{"compound": "Hf2RuAl3 (10-10)", "space_group": "P6_3/mmc", "system": "4.5 Å film", "method": "DFT-PBEsol", "E_vac − EF [eV]": 3.7}
{"compound": "Hf3GaN", "space_group": "Cmcm", "system": "(110) surface, 6.4 Å film", "method": "DFT-HSE06", "E_vac − EF [eV]": 3.6}
{"compound": "ScNiSn (100)", "space_group": "Pnma", "system": "13.2 Å film", "method": "HSE12", "E_vac − EF [eV]": 4.4}
{"compound": "CeCoC2", "space_group": "Cc", "system": "(010) surface, 7.8 Å film", "method": "r2SCAN+rVV10", "E_vac − EF [eV]": 3.1}
{"compound": "Zr8Sn", "system": "(110) film, about 14 Å thick ({100} on the underlying cubic axes), with Hf for the outermost Zr", "method": "DFT-PBEsol", "E_vac − EF [eV]": 4.2}
{"compound": "TiTaNb2C3 (11-20)", "space_group": "R3m", "system": "6.2 Å film", "method": "DFT-r2SCAN", "E_vac − EF [eV]": 3.5}
{"compound": "Ag3Cu", "system": "slab cut parallel to the (110) plane, about 8 Å thick ({100} on the underlying cubic axes), with Cd for the outermost Ag", "method": "DFT-r2SCAN", "remark": "doubtful", "E_vac − EF [eV]": 4.1}
{"compound": "TaAu5 (010)", "space_group": "Amm2", "system": "7.0 Å film", "method": "DFT (LDA)", "E_vac − EF [eV]": 5.0}